Compound, Case, Functional, Remark, Activation barrier with respect to the separately adsorbed reactants [eV]
acac(ads) + N2H4(ads) → Hacac(ads) + NH2NH(ads) on Mo(321), "Hacac: acetylacetone (enol), acac: acetylacetonate", r²SCAN+rVV10//rev-vdW-DF2, the same calculation in rev-vdW-DF2 missed its lab check, 1.34
the reaction Ru(chd)(CO)3* + O* → Ru(CO)3* + cyclo[CH(O)CH2CH2CHCHCH]* on Ru(10-15), "chd: 1,3-cyclohexadiene", optB88-vdW//rev-vdW-DF2, "the same calculation in rev-vdW-DF2 missed its lab check; the barrier may be far too high, as the path may not begin at the reactant's lowest pose; only an estimate, as no saddle converged", 2.36